Calculations on the neutral Ta vacancy (V_Ta) in Ni3Ta in P6_3/mmc (24-atom cell) with DFT (r2SCAN) yield an electronic DOS in a window of about ±0.4 eV centered on the Fermi energy of 0.471 states/eV per atom.